Relaxed structures from a DFT study of N substituting for O at the (101) twin boundary in monoclinic HfO2

They can include metastable forms and reference structures, such as a clean host or a free molecule. Learned potentials proposed many of the starting structures, and made any amorphous part.

A periodic cell (Hf80NO159, charge -1), relaxed in r2SCAN:
240
Lattice="5.1817 7.9432 0 -5.1817 7.9432 0 0 0 33.8204" pbc="T T T"
Hf -2.722 7.966 0.13
Hf 2.459 7.966 0.13
O -3.845 6.001 0.189
O 1.337 6 0.189
O -1.05 9.144 0.306
O 4.131 9.144 0.306
O -1.604 6.891 1.497
O 3.578 6.891 1.497
O 1.236 3.828 1.565
Hf -0.199 5.448 1.636
O 1.236 11.771 1.565
Hf -0.199 13.391 1.636
Hf 0.189 2.004 1.745
Hf 0.188 9.947 1.745
O -1.383 3.703 1.821
O -1.383 11.646 1.821
O -3.623 8.416 1.908
O 1.559 8.416 1.908
O -1.005 8.961 3.128
O 4.176 8.961 3.128
O 1.269 5.875 3.151
O 1.269 13.818 3.151
Hf -2.372 7.472 3.364
Hf 2.81 7.472 3.365
Hf 2.377 4.041 3.456
Hf 2.377 11.985 3.455
O 0.959 2.585 3.679
O -1.255 5.661 3.652
O 0.959 10.529 3.679
O -1.255 13.604 3.652
O -1.649 3.023 4.799
O -3.865 7.917 4.825
O 1.317 7.917 4.826
O -1.648 10.966 4.8
Hf -0.222 1.589 5.032
Hf -0.221 9.533 5.032
Hf 0.217 6.094 5.142
Hf 0.216 14.037 5.143
O -1.338 7.71 5.32
O 3.844 7.71 5.32
O 1.689 4.704 5.354
O 1.689 12.648 5.354
O 1.266 2.03 6.511
O -0.899 5.033 6.49
O 1.266 9.974 6.512
O -0.9 12.976 6.492
Hf -2.366 3.642 6.723
Hf -2.366 11.584 6.724
Hf -2.811 8.149 6.827
Hf 2.372 8.15 6.829
O -4.294 6.777 7.046
O 0.889 6.776 7.046
O -1.257 9.765 7.002
O 3.925 9.766 7.001
O 1.336 4.087 8.191
O -1.696 7.073 8.161
O 3.486 7.072 8.163
O 1.335 12.031 8.19
Hf -0.215 5.692 8.414
Hf -0.218 13.636 8.414
Hf 0.224 2.259 8.504
Hf 0.224 10.199 8.507
O -1.327 3.87 8.69
O -3.47 8.828 8.726
O 1.712 8.827 8.727
O -1.328 11.81 8.694
O -0.884 9.119 9.842
O 4.292 9.126 9.837
O -3.917 6.138 9.881
O 1.268 6.127 9.883
Hf -2.361 7.746 10.092
Hf 2.817 7.742 10.098
Hf -2.808 4.31 10.19
Hf 2.378 4.304 10.197
O 0.897 2.926 10.397
O -1.256 5.928 10.371
O 0.897 10.869 10.397
O -1.256 13.864 10.375
O -1.676 3.254 11.525
O -1.684 11.175 11.538
O -3.834 8.194 11.567
O 1.337 8.181 11.556
Hf -0.217 1.86 11.771
Hf -0.195 9.795 11.783
Hf 0.229 6.363 11.886
Hf 0.234 14.302 11.888
O 1.668 4.936 12.095
O -1.312 7.981 12.065
O 3.875 7.985 12.05
O 1.672 12.878 12.077
O 1.26 2.288 13.24
O -0.96 5.371 13.218
O 1.257 10.261 13.241
O -0.924 13.27 13.196
Hf -2.379 3.913 13.463
Hf -2.805 8.421 13.544
Hf -2.368 11.849 13.462
Hf 2.406 8.402 13.594
O -1.264 2.116 13.729
O -1.264 10.02 13.748
O -4.134 6.912 13.76
O 0.982 6.942 13.763
O -1.554 7.484 15.004
N 3.649 7.512 14.997
O 1.382 4.234 15.085
O 1.428 12.158 15.106
Hf -0.181 5.954 15.169
Hf -0.228 13.944 15.169
Hf 0.186 2.494 15.282
O -1.22 4.137 15.341
Hf 0.195 10.472 15.274
O -1.25 12.079 15.327
O -3.568 9.011 15.399
O 1.554 9.014 15.412
O -4.121 6.756 16.616
O 1.044 6.754 16.619
Hf 2.739 7.949 16.712
O -1.346 9.913 16.729
O 3.815 9.948 16.736
Hf -2.469 7.928 16.775
Hf -2.468 3.964 17.027
Hf -2.45 11.893 17.04
O -1.341 5.923 17.106
O 1.039 2.766 17.224
O 1.034 10.733 17.236
O -1.296 13.78 17.162
O 1.594 5.025 18.421
O 1.607 12.981 18.428
Hf 0.196 6.479 18.541
O -1.265 8.095 18.481
O 3.922 8.093 18.47
Hf 0.184 14.41 18.536
Hf -0.212 1.975 18.65
Hf -0.196 9.909 18.656
O -1.572 3.513 18.841
O -3.821 8.229 18.76
O 1.322 8.233 18.818
O -1.589 11.422 18.849
O 0.975 2.965 20.058
O 3.906 6.046 20.086
O -1.272 6.053 20.082
O 0.978 10.916 20.061
Hf -2.818 4.448 20.269
Hf 2.36 4.438 20.269
Hf -2.393 7.875 20.355
Hf 2.788 7.872 20.351
O 1.254 6.248 20.59
O -3.93 6.261 20.591
O -0.975 9.327 20.613
O 4.203 9.33 20.603
O -3.536 8.901 21.731
O 1.65 8.903 21.733
O -1.328 4.005 21.76
O -1.33 11.946 21.762
Hf 0.208 2.381 21.935
Hf 0.211 10.325 21.937
Hf -0.226 5.824 22.047
Hf -0.228 13.767 22.047
O 1.326 4.204 22.256
O -1.695 7.213 22.286
O 3.489 7.216 22.285
O 1.327 12.154 22.257
O -4.299 6.892 23.422
O 0.884 6.891 23.421
O -1.272 9.89 23.448
O 3.909 9.891 23.446
Hf -2.822 8.275 23.628
Hf 2.361 8.275 23.627
Hf -2.379 3.768 23.73
Hf -2.379 11.709 23.731
O 1.25 2.156 23.937
O 1.251 10.101 23.938
O -0.901 5.145 23.978
O -0.902 13.089 23.978
O 1.697 4.85 25.093
O -1.341 7.835 25.126
O 3.841 7.836 25.126
O 1.697 12.794 25.094
Hf 0.211 6.226 25.317
Hf 0.211 14.169 25.317
Hf -0.229 1.717 25.411
Hf -0.229 9.66 25.411
O -3.859 8.054 25.628
O 1.322 8.054 25.627
O -1.709 3.097 25.658
O -1.709 11.04 25.658
O 0.878 2.802 26.773
O -1.268 5.79 26.817
O 0.878 10.745 26.773
O -1.268 13.733 26.816
Hf 2.361 4.176 26.996
Hf 2.361 12.119 26.997
Hf -2.377 7.61 27.099
Hf 2.805 7.61 27.098
O 1.255 5.999 27.306
O -0.908 9 27.329
O 4.274 9 27.329
O 1.255 13.943 27.306
O -1.346 3.737 28.499
O -3.501 8.674 28.465
O 1.68 8.674 28.465
O -1.346 11.68 28.499
Hf 0.209 2.12 28.68
Hf 0.209 10.063 28.68
Hf -0.229 5.56 28.791
Hf -0.229 13.504 28.791
O 1.31 3.943 28.992
O -1.658 6.991 29.019
O 3.524 6.992 29.018
O 1.31 11.887 28.992
O -4.228 6.557 30.139
O 0.954 6.557 30.139
O -1.262 9.63 30.166
O 3.92 9.63 30.166
Hf -2.81 8.013 30.367
Hf 2.372 8.013 30.367
Hf -2.378 11.442 30.458
Hf 2.804 11.443 30.458
O -1.008 4.987 30.691
O -3.918 9.845 30.667
O 1.263 9.845 30.667
O -1.008 12.93 30.691
O 1.557 4.444 31.911
O 1.557 12.387 31.911
O -1.384 7.673 31.997
O 3.798 7.673 31.996
Hf 0.187 5.975 32.077
Hf 0.187 13.918 32.077
Hf -0.201 1.476 32.188
Hf -0.201 9.419 32.188
O -1.607 2.919 32.321
O -3.947 7.799 32.254
O 1.235 7.798 32.255
O -1.607 10.862 32.321
O -1.05 5.172 33.513
O -1.05 13.115 33.513
O -3.846 9.973 33.629
O 1.335 9.973 33.629
Hf 2.459 3.996 33.693
Hf 2.459 11.939 33.693

A periodic cell (Hf80NO159, charge -1), relaxed in r2SCAN:
240
Lattice="5.1817 7.9432 0 -5.1817 7.9432 0 0 0 33.8204" pbc="T T T"
Hf -2.72 7.968 0.13
Hf 2.461 7.969 0.13
O -3.842 6.002 0.185
O 1.34 6.002 0.185
O -1.049 9.146 0.302
O 4.133 9.146 0.302
O -1.602 6.894 1.494
O 3.579 6.894 1.494
O 1.236 3.83 1.562
Hf -0.198 5.45 1.636
O 1.236 11.773 1.562
Hf -0.198 13.394 1.636
Hf 0.189 2.006 1.745
Hf 0.189 9.949 1.745
O -1.383 3.706 1.815
O -1.383 11.649 1.816
O -3.623 8.418 1.904
O 1.558 8.418 1.904
O 1.27 5.876 3.148
O -1.007 8.965 3.125
O 4.175 8.965 3.124
O 1.27 13.82 3.148
Hf -2.372 7.474 3.365
Hf 2.81 7.474 3.364
Hf 2.377 4.043 3.456
Hf 2.377 11.986 3.456
O -1.255 5.663 3.648
O -1.255 13.606 3.649
O 0.96 2.587 3.676
O 0.959 10.529 3.676
O -1.647 3.027 4.796
O -3.865 7.919 4.822
O 1.317 7.919 4.821
O -1.646 10.969 4.798
Hf -0.221 1.592 5.031
Hf -0.221 9.534 5.032
Hf 0.217 6.094 5.142
Hf 0.216 14.038 5.145
O -1.338 7.712 5.317
O 3.844 7.713 5.316
O 1.689 4.706 5.351
O 1.687 12.648 5.351
O 1.266 2.033 6.509
O -0.902 5.037 6.488
O 1.264 9.974 6.509
O -0.901 12.979 6.491
Hf -2.368 3.644 6.724
Hf -2.364 11.588 6.726
Hf -2.81 8.15 6.83
Hf 2.372 8.152 6.827
O -4.293 6.777 7.042
O 0.888 6.778 7.042
O -1.257 9.767 7.001
O 3.923 9.77 6.996
O 1.337 4.095 8.187
O -1.694 7.076 8.161
O 3.492 7.081 8.155
O 1.332 12.024 8.189
Hf -0.218 5.698 8.414
Hf -0.214 13.637 8.42
Hf 0.225 2.261 8.499
Hf 0.221 10.197 8.508
O -1.328 3.875 8.69
O -3.47 8.827 8.724
O 1.71 8.826 8.725
O -1.327 11.809 8.694
O -0.884 9.113 9.847
O 4.293 9.131 9.83
O -3.903 6.131 9.865
O 1.265 6.142 9.88
Hf -2.378 7.741 10.101
Hf 2.827 7.747 10.09
Hf -2.81 4.315 10.192
Hf 2.37 4.312 10.195
O 0.897 2.922 10.381
O -1.254 5.928 10.378
O 0.898 10.867 10.401
O -1.261 13.875 10.36
O -1.668 3.262 11.54
O -1.705 11.162 11.528
O -3.828 8.217 11.574
O 1.346 8.182 11.576
Hf -0.203 1.866 11.769
Hf -0.216 9.806 11.775
Hf 0.231 6.361 11.882
Hf 0.203 14.284 11.943
O 1.609 4.898 12.078
O -1.307 7.983 12.073
O 3.87 8.021 12.054
O 1.679 12.874 12.084
O -0.961 5.384 13.232
O 1.268 10.233 13.242
N -0.999 13.357 13.247
O 1.225 2.274 13.266
Hf -2.372 3.917 13.455
Hf -2.804 8.444 13.539
Hf 2.389 8.423 13.548
Hf -2.337 11.9 13.457
O -1.277 2.097 13.754
O -4.115 6.935 13.791
O 1.025 6.926 13.775
O -1.253 10.03 13.751
O -1.536 7.494 15.008
O 3.663 7.561 15.03
O 1.395 4.258 15.109
O 1.411 12.172 15.106
Hf -0.224 13.887 15.115
Hf -0.179 5.953 15.164
Hf 0.209 2.51 15.263
O -1.22 4.133 15.343
Hf 0.198 10.448 15.274
O -3.56 9.02 15.415
O 1.597 9 15.403
O -1.212 12.04 15.412
O -4.133 6.77 16.617
O 1.042 6.769 16.617
O -1.334 9.882 16.745
O 3.833 9.92 16.734
Hf -2.461 7.925 16.768
Hf 2.722 7.944 16.778
Hf -2.464 3.953 17.024
Hf -2.467 11.896 17.043
O -1.335 5.915 17.108
O 3.814 5.947 17.103
O 1.046 2.772 17.227
O 1.057 10.702 17.233
O 1.594 5.034 18.423
O 1.593 12.972 18.415
Hf 0.188 6.475 18.539
O -1.257 8.087 18.492
O 3.929 8.109 18.488
Hf 0.19 14.424 18.51
Hf -0.2 9.911 18.649
Hf -0.199 1.983 18.651
O -1.565 3.516 18.833
O -3.821 8.231 18.766
O 1.361 8.224 18.767
O -1.563 11.456 18.834
O 0.992 2.97 20.056
O -1.272 6.049 20.082
O 3.909 6.054 20.075
O 0.99 10.908 20.054
Hf -2.818 4.449 20.263
Hf 2.369 4.454 20.27
Hf -2.39 7.875 20.357
Hf 2.799 7.879 20.359
O -3.925 6.261 20.58
O 1.254 6.263 20.586
O -0.974 9.337 20.604
O 4.209 9.343 20.608
O -3.533 8.904 21.729
O 1.649 8.902 21.729
O -1.325 4.009 21.757
O -1.323 11.953 21.755
Hf 0.216 2.389 21.936
Hf 0.216 10.33 21.932
Hf -0.223 5.828 22.047
Hf -0.219 13.772 22.041
O 1.331 12.157 22.249
O 1.333 4.215 22.251
O -1.688 7.221 22.283
O 3.496 7.222 22.281
O -1.268 1.952 23.443
O -4.291 6.894 23.416
O 0.891 6.894 23.418
O -1.268 9.896 23.442
Hf -2.818 8.281 23.627
Hf 2.364 8.28 23.627
Hf -2.375 3.772 23.728
Hf -2.372 11.716 23.73
O 1.256 2.163 23.933
O 1.256 10.105 23.932
O -0.896 5.15 23.974
O -0.896 13.095 23.972
O 1.701 4.854 25.089
O -1.336 7.841 25.121
O 3.845 7.84 25.121
O 1.7 12.797 25.089
Hf 0.216 6.23 25.316
Hf 0.216 14.174 25.314
Hf -0.225 1.723 25.409
Hf -0.225 9.665 25.409
O -3.855 8.059 25.622
O 1.327 8.059 25.623
O -1.705 3.102 25.653
O -1.704 11.046 25.653
O 0.884 2.805 26.769
O -1.264 5.794 26.812
O 0.884 10.748 26.769
O -1.263 13.737 26.811
Hf 2.365 4.181 26.996
Hf 2.365 12.124 26.995
Hf -2.373 7.615 27.097
Hf 2.809 7.615 27.097
O 1.259 6.003 27.302
O -0.904 9.005 27.324
O 4.278 9.005 27.325
O 1.259 13.947 27.301
O -1.342 3.741 28.494
O -3.499 8.678 28.461
O 1.683 8.678 28.461
O -1.341 11.684 28.494
Hf 0.213 2.124 28.679
Hf 0.213 10.068 28.679
Hf -0.225 5.565 28.791
Hf -0.225 13.508 28.79
O 1.314 3.947 28.988
O -1.654 6.996 29.014
O 3.528 6.996 29.014
O 1.314 11.89 28.988
O -4.223 6.56 30.136
O 0.959 6.56 30.136
O -1.259 9.635 30.161
O 3.923 9.635 30.161
Hf -2.806 8.017 30.367
Hf 2.376 8.017 30.367
Hf -2.374 11.447 30.457
Hf 2.808 11.447 30.457
O -1.004 4.991 30.687
O -3.915 9.848 30.663
O 1.266 9.848 30.663
O -1.004 12.934 30.687
O 1.56 4.447 31.907
O 1.56 12.39 31.907
O -1.38 7.677 31.99
O 3.802 7.676 31.99
Hf 0.19 5.978 32.076
Hf 0.19 13.921 32.077
Hf -0.198 1.48 32.188
Hf -0.198 9.423 32.188
O -1.604 2.922 32.318
O -3.943 7.802 32.252
O 1.239 7.802 32.252
O -1.604 10.866 32.318
O -1.048 5.177 33.509
O -1.048 13.12 33.509
O -3.845 9.977 33.625
O 1.337 9.977 33.625
Hf 2.461 4 33.693
Hf 2.461 11.943 33.693

A periodic cell (Hf80NO159, charge -1), relaxed in r2SCAN:
240
Lattice="5.1817 7.9432 0 -5.1817 7.9432 0 0 0 33.8204" pbc="T T T"
O -3.851 6.001 0.219
O 1.331 6.001 0.219
Hf -2.727 7.967 0.156
Hf 2.454 7.967 0.156
O -1.055 9.143 0.334
O 4.127 9.143 0.334
O -1.613 6.889 1.526
O 3.569 6.889 1.526
O 1.228 3.826 1.593
O 1.228 11.769 1.593
Hf -0.207 5.446 1.66
Hf -0.207 13.389 1.66
Hf 0.181 2.002 1.771
O -1.391 3.7 1.848
Hf 0.181 9.945 1.771
O -1.391 11.643 1.848
O -3.631 8.415 1.936
O 1.551 8.415 1.936
O 1.257 5.872 3.18
O -1.014 8.955 3.155
O 4.168 8.955 3.155
O 1.257 13.815 3.18
Hf -2.384 7.468 3.39
Hf 2.798 7.468 3.39
Hf 2.366 4.038 3.481
Hf 2.366 11.981 3.481
O 0.945 2.584 3.708
O -1.268 5.655 3.68
O 0.945 10.527 3.708
O -1.268 13.598 3.68
O -1.666 3.013 4.827
O -1.666 10.957 4.827
O -3.879 7.911 4.854
O 1.303 7.911 4.854
Hf -0.236 1.583 5.056
Hf -0.236 9.527 5.056
Hf 0.202 6.087 5.167
Hf 0.202 14.03 5.168
O -1.353 7.703 5.347
O 3.829 7.703 5.347
O 1.675 4.7 5.382
O 1.675 12.643 5.382
O 1.248 2.022 6.54
O -0.913 5.019 6.515
O 1.248 9.965 6.54
O -0.913 12.963 6.516
Hf -2.385 11.575 6.749
Hf 2.796 11.573 6.749
Hf -2.828 8.141 6.851
Hf 2.354 8.14 6.851
O -1.275 9.754 7.029
O 3.907 9.753 7.029
O -4.315 6.771 7.074
O 0.867 6.77 7.074
O 1.315 4.074 8.219
O -1.721 7.056 8.185
O 3.46 7.055 8.187
O 1.315 12.018 8.218
Hf -0.239 5.679 8.434
Hf -0.237 13.623 8.436
Hf 0.202 2.245 8.531
Hf 0.202 10.188 8.532
O -1.351 3.852 8.717
O -1.349 11.798 8.718
O -3.486 8.821 8.754
O 1.697 8.821 8.753
O -3.941 6.118 9.907
O 1.243 6.12 9.904
O -0.901 9.097 9.865
O 4.28 9.096 9.867
Hf -2.388 7.726 10.116
Hf 2.794 7.728 10.117
Hf 2.354 4.291 10.219
Hf 2.351 12.235 10.217
O 0.864 2.919 10.428
O -1.281 5.905 10.391
O 0.865 10.861 10.427
O -1.28 13.85 10.4
O -1.724 3.21 11.554
O -3.87 8.163 11.585
O 1.32 8.179 11.581
O -1.705 11.159 11.551
Hf -0.24 1.838 11.799
Hf -0.228 9.774 11.801
Hf 0.207 6.336 11.897
Hf 0.198 14.284 11.91
O 1.669 4.934 12.111
O -1.346 7.96 12.081
O 3.839 7.959 12.091
O 1.649 12.874 12.115
O 1.237 2.261 13.247
O -0.954 5.3 13.2
O 1.245 10.214 13.273
O -0.955 13.253 13.251
Hf -2.405 3.894 13.488
Hf -2.385 11.815 13.483
Hf -2.838 8.402 13.573
Hf 2.354 8.404 13.591
O -1.293 2.071 13.77
O -4.236 6.944 13.788
O 0.943 6.956 13.764
O -1.28 10.006 13.758
O 1.308 4.231 14.983
O -1.637 7.415 14.959
O 3.609 7.462 15
O 1.342 12.214 15.076
Hf -0.222 5.952 15.171
Hf -0.197 13.862 15.202
Hf 0.166 2.482 15.309
Hf 0.16 10.428 15.321
O -1.281 4.137 15.37
O -3.58 9.023 15.448
O -1.336 12.052 15.431
O 1.566 8.964 15.453
N 1.232 6.386 16.62
O -4.146 6.742 16.612
O -1.118 9.576 16.654
O 3.831 9.906 16.741
Hf -2.44 7.925 16.806
Hf 2.693 7.899 16.819
Hf 2.321 4.512 16.933
Hf -2.485 3.973 17.072
O -1.376 6.015 17.103
O 0.98 2.922 17.201
O 3.872 5.998 17.155
O 1.02 10.806 17.239
Hf 0.166 6.545 18.508
O 3.939 8.126 18.518
O 1.639 13.032 18.456
O -1.297 8.127 18.585
Hf -0.331 10.039 18.624
Hf 0.208 14.454 18.564
Hf -0.183 2.004 18.668
O 1.391 4.99 18.676
O 1.378 8.22 18.7
O -3.821 8.254 18.742
O -1.678 11.525 18.669
O -1.565 3.531 18.845
O 0.953 10.962 20.045
O 1.043 2.891 20.098
O -1.261 6.064 20.121
O 3.919 6.054 20.09
Hf 2.387 4.419 20.307
Hf -2.804 4.467 20.299
Hf -2.38 7.895 20.403
Hf 2.79 7.885 20.369
O -3.918 6.292 20.613
O 4.186 9.384 20.616
O -1.044 9.457 20.609
O 1.314 6.322 20.702
O 1.643 8.928 21.738
O -1.309 4.025 21.782
O -3.561 8.874 21.78
O -1.298 11.986 21.803
Hf 0.217 10.355 21.933
Hf 0.215 2.384 21.956
Hf -0.195 5.848 22.061
Hf -0.213 13.8 22.074
O 1.341 4.2 22.272
O -1.632 7.282 22.304
O 3.541 7.281 22.297
O 1.347 12.169 22.269
O -1.263 1.971 23.476
O -4.252 6.877 23.459
O 0.919 6.899 23.459
O -1.259 9.916 23.469
Hf 2.372 8.301 23.644
Hf -2.808 8.292 23.66
Hf -2.363 3.788 23.752
Hf -2.364 11.727 23.759
O 1.266 2.166 23.972
O -0.901 5.181 23.998
O 1.265 10.116 23.959
O -0.909 13.132 24.004
O 1.694 4.85 25.123
O 3.851 7.854 25.148
O 1.695 12.792 25.123
O -1.326 7.854 25.154
Hf 0.224 6.242 25.341
Hf 0.224 14.181 25.346
Hf -0.22 1.732 25.436
Hf -0.214 9.676 25.43
O -1.687 3.123 25.683
O -3.849 8.065 25.659
O 1.333 8.072 25.658
O -1.687 11.064 25.683
O 0.895 2.803 26.806
O -1.261 5.804 26.844
O 0.894 10.748 26.804
O -1.261 13.747 26.844
Hf 2.368 4.186 27.022
Hf 2.368 12.128 27.021
Hf -2.366 7.623 27.126
Hf 2.813 7.623 27.122
O -3.919 6.007 27.336
O 1.263 6.009 27.334
O -0.906 9.019 27.355
O 4.276 9.016 27.355
O -1.339 3.745 28.526
O -3.5 8.677 28.495
O 1.682 8.678 28.494
O -1.34 11.689 28.526
Hf 0.214 2.127 28.708
Hf 0.214 10.07 28.706
Hf -0.224 5.567 28.816
Hf -0.225 13.511 28.817
O 1.314 3.951 29.022
O -1.648 7.003 29.047
O 3.532 7.003 29.047
O 1.314 11.893 29.022
O -4.223 6.558 30.169
O 0.958 6.558 30.169
O -1.26 9.637 30.194
O 3.922 9.637 30.195
Hf -2.809 8.016 30.394
Hf 2.373 8.016 30.393
Hf -2.375 11.448 30.484
Hf 2.806 11.448 30.484
O -1.01 4.994 30.718
O -3.917 9.849 30.696
O 1.265 9.849 30.696
O -1.01 12.937 30.719
O 1.554 4.445 31.939
O 1.554 12.388 31.94
O -1.386 7.677 32.024
O 3.796 7.676 32.024
Hf 0.185 5.977 32.103
Hf 0.185 13.921 32.104
Hf -0.203 1.479 32.212
Hf -0.203 9.422 32.212
O -3.949 7.801 32.283
O 1.232 7.801 32.283
O -1.608 2.922 32.351
O -1.608 10.865 32.351
O -1.056 5.174 33.54
O -1.056 13.117 33.54
Hf 2.454 3.995 33.719
O -3.849 9.973 33.658
O 1.332 9.973 33.658
Hf 2.454 11.938 33.719

A periodic cell (Hf80NO159, charge -1), relaxed in r2SCAN:
240
Lattice="5.1817 7.9432 0 -5.1817 7.9432 0 0 0 33.8204" pbc="T T T"
Hf -2.742 7.962 0.134
Hf 2.439 7.962 0.134
O -3.864 5.996 0.19
O 1.318 5.996 0.19
O -1.071 9.139 0.306
O 4.111 9.14 0.306
O -1.624 6.887 1.499
O 3.558 6.888 1.499
O 1.213 3.824 1.567
Hf -0.22 5.444 1.641
O 1.214 11.767 1.567
Hf -0.22 13.387 1.64
Hf 0.167 1.999 1.749
Hf 0.167 9.943 1.749
O -1.405 3.7 1.819
O -1.406 11.643 1.818
O -3.646 8.41 1.908
O 1.536 8.41 1.908
O -1.03 8.959 3.128
O 4.151 8.959 3.128
O 1.248 5.87 3.153
O 1.248 13.813 3.152
Hf -2.393 7.467 3.369
Hf 2.787 7.466 3.369
Hf 2.354 4.035 3.459
Hf 2.356 11.978 3.46
O 0.939 2.577 3.679
O -1.277 5.656 3.654
O 0.939 10.52 3.679
O -1.277 13.598 3.652
O -1.665 3.022 4.801
O -3.887 7.911 4.826
O 1.294 7.91 4.828
O -1.668 10.963 4.8
Hf -0.243 1.583 5.035
Hf -0.243 9.528 5.036
Hf 0.196 14.029 5.146
Hf 0.193 6.086 5.153
O -1.359 7.706 5.32
O 3.823 7.704 5.319
O 1.663 4.694 5.355
O 1.666 12.638 5.353
O 1.244 2.023 6.513
O -0.926 5.032 6.5
O 1.243 9.97 6.51
O -0.926 12.973 6.49
Hf -2.388 11.578 6.728
Hf 2.796 11.579 6.729
Hf -2.832 8.141 6.832
Hf 2.347 8.142 6.829
O -4.31 6.762 7.044
O -1.28 9.761 7.002
O 3.902 9.758 7.001
O 0.871 6.764 7.051
O 1.31 4.076 8.195
O -1.704 7.079 8.161
O 3.471 7.071 8.161
O 1.316 12.029 8.191
Hf -0.239 5.686 8.433
Hf -0.241 13.629 8.416
Hf 0.202 2.243 8.507
Hf 0.203 10.197 8.509
O -1.347 3.857 8.698
O -3.502 8.803 8.724
O 1.686 8.819 8.72
O -1.349 11.807 8.69
O -0.922 9.133 9.842
O 4.264 9.121 9.848
O -3.946 6.13 9.888
O 1.258 6.124 9.89
Hf -2.376 7.732 10.097
Hf 2.791 7.737 10.093
Hf 2.345 4.294 10.192
Hf 2.356 12.255 10.197
O 0.893 2.884 10.392
O -1.294 5.92 10.364
O 0.877 10.865 10.393
O -1.281 13.858 10.381
O -1.699 3.248 11.541
O 1.321 8.231 11.523
O -1.679 11.204 11.549
O -3.864 8.172 11.578
Hf -0.237 1.851 11.779
Hf -0.225 9.797 11.777
Hf 0.203 14.299 11.883
Hf 0.247 6.37 11.956
O 1.6 4.844 12.069
O -1.344 7.993 12.062
O 3.851 7.975 12.067
O 1.617 12.855 12.094
O 1.253 2.276 13.245
O -1.035 5.384 13.215
O -0.995 13.327 13.233
O 1.227 10.243 13.259
Hf -2.392 3.902 13.466
Hf -2.823 8.419 13.549
Hf 2.33 8.39 13.545
Hf -2.401 11.856 13.456
O -1.254 2.11 13.744
O -4.185 6.92 13.775
N 1.054 6.884 13.774
O -1.292 10.026 13.76
O -1.583 7.487 15.016
O 3.663 7.529 15.034
O 1.381 4.205 15.117
Hf -0.171 5.976 15.119
O 1.371 12.198 15.097
Hf -0.21 13.9 15.167
Hf 0.171 2.496 15.282
O -1.246 4.128 15.348
Hf 0.185 10.453 15.273
O -1.247 12.075 15.347
O -3.605 8.994 15.413
O 1.614 9.046 15.428
O -4.156 6.748 16.619
O 1.014 6.782 16.635
O -1.36 9.901 16.728
O 3.821 9.918 16.748
Hf -2.481 7.925 16.781
Hf 2.699 7.94 16.77
Hf -2.473 3.974 17.034
Hf -2.485 11.89 17.031
O -1.382 5.926 17.143
O 3.819 5.914 17.112
O 1.038 2.753 17.244
O 1.02 10.741 17.233
O 1.572 5.028 18.416
O 1.571 12.977 18.431
Hf 0.163 6.476 18.535
O -1.273 8.106 18.492
O 3.906 8.097 18.485
Hf 0.165 14.415 18.54
Hf -0.223 1.977 18.656
Hf -0.213 9.923 18.652
O -1.586 3.517 18.839
O -3.84 8.216 18.764
O 1.339 8.234 18.774
O -1.589 11.451 18.834
O 0.968 2.966 20.06
O -1.297 6.055 20.089
O 3.886 6.051 20.081
O 0.969 10.911 20.061
Hf 2.343 4.448 20.266
Hf -2.838 4.452 20.273
Hf -2.407 7.88 20.363
Hf 2.77 7.878 20.36
O -3.952 6.263 20.591
O 1.232 6.258 20.584
O -0.995 9.341 20.61
O 4.187 9.335 20.609
O -3.556 8.902 21.733
O 1.626 8.901 21.733
O -1.346 4.007 21.76
O -1.347 11.952 21.758
Hf 0.193 2.387 21.94
Hf 0.193 10.33 21.939
Hf -0.244 5.827 22.049
Hf -0.245 13.771 22.05
O 1.309 4.213 22.254
O -1.709 7.222 22.288
O 3.47 7.219 22.285
O 1.309 12.156 22.256
O -4.314 6.893 23.423
O 0.868 6.892 23.422
O -1.291 9.895 23.446
O 3.891 9.893 23.446
Hf -2.841 8.279 23.632
Hf 2.341 8.278 23.631
Hf -2.397 3.77 23.733
Hf -2.397 11.714 23.732
O 1.232 2.16 23.937
O 1.233 10.102 23.937
O -0.919 5.149 23.977
O -0.919 13.092 23.977
O 1.677 4.851 25.093
O -1.359 7.838 25.125
O 3.822 7.838 25.125
O 1.677 12.795 25.093
Hf 0.193 6.228 25.32
Hf 0.193 14.171 25.32
Hf -0.248 1.719 25.414
Hf -0.248 9.663 25.413
O -3.877 8.056 25.628
O 1.304 8.056 25.627
O -1.727 3.1 25.657
O -1.728 11.043 25.657
O 0.861 2.802 26.773
O -1.286 5.791 26.815
O 0.861 10.745 26.773
O -1.286 13.734 26.816
Hf 2.342 4.177 27
Hf 2.342 12.121 27
Hf -2.395 7.612 27.102
Hf 2.787 7.612 27.101
O 1.237 6 27.306
O -0.926 9.002 27.328
O 4.255 9.002 27.328
O 1.237 13.943 27.306
O -1.364 3.737 28.498
O -3.522 8.673 28.465
O 1.66 8.673 28.465
O -1.364 11.681 28.498
Hf 0.191 2.121 28.684
Hf 0.191 10.064 28.684
Hf -0.248 5.561 28.795
Hf -0.248 13.504 28.795
O 1.292 3.943 28.992
O -1.676 6.993 29.018
O 3.505 6.993 29.018
O 1.292 11.886 28.992
O -4.245 6.555 30.14
O 0.937 6.555 30.14
O -1.282 9.631 30.165
O 3.9 9.631 30.165
Hf -2.828 8.013 30.371
Hf 2.353 8.013 30.371
Hf -2.396 11.442 30.462
Hf 2.785 11.443 30.462
O -1.026 4.986 30.691
O -3.938 9.844 30.667
O 1.244 9.844 30.667
O -1.026 12.929 30.691
O 1.537 4.441 31.911
O 1.537 12.384 31.911
O -1.402 7.672 31.994
O 3.78 7.672 31.994
Hf 0.168 5.973 32.081
Hf 0.168 13.916 32.081
Hf -0.22 1.475 32.192
Hf -0.22 9.418 32.192
O -1.626 2.918 32.322
O -3.965 7.796 32.256
O 1.217 7.796 32.256
O -1.626 10.861 32.322
O -1.07 5.172 33.513
O -1.071 13.115 33.513
O 1.315 2.028 33.629
O 1.315 9.971 33.629
Hf 2.439 3.994 33.697
Hf 2.439 11.937 33.698
